Computed values

1. MgO (magnesia), (Li_Mg + V_Mg) complex, charge -1, spin 1, about C2v symmetry, nucleus: Li with 6 O at 2.08 to 2.24 Å, part of the defect, 2.22 Å from the atom with the most spin: r2SCAN on HSE06 geometries a_iso(⁷Li) -1.37 MHz, dipolar HFCC A_dip of ⁷Li (A∥ = A_iso + 2A_dip) -0.93 MHz, ⁷Li quadrupole coupling constant (QCC) 0.02 MHz, site spin magnetisation (Voronoi-cell integration) -0.007 electrons
2. non-crystalline In–Ga–Zn oxide with [In]:[Ga]:[Zn] = 1:2:1, Zn atom (bonded to 4 O at 1.87 to 2.12 Å), defect-free, quenched sample 8: LAK on r2SCAN geometries (remark: such values missed their lab check; a learned potential made the glass) C_Q(⁶⁷Zn) -23.1 MHz